DFT results

| Crystal | Case | Functional | Remark | Result |
|---|---|---|---|---|
| HfF4(100) plus one HfF4 unit | reaction Hf* + 4 F* + HI(g) → HfF3I(g) + HF(g) at the added Hf atom (originally bonded to 6 F), surface area of 1.52 nm² per cell | ωB97M-V//r2SCAN+rVV10 | r2SCAN+rVV10 missed its lab check on which materials etch | overall reaction energy per atom removed 2.48 eV |
| amorphous Si3N4 with 4.3 NH2 and 4.3 NH per nm² | reaction N-H* + GeCl4 → N-GeCl3* + HCl, 1.16 nm² cell | HSE06-D3(BJ)//r2SCAN+rVV10 | not checked against measurements; its edge-sharing tetrahedra may be unusually reactive; one patch of a glass that a learned potential made; the slab has a lower form | reaction energy (from the separated reactants to the separated products) -0.28 eV |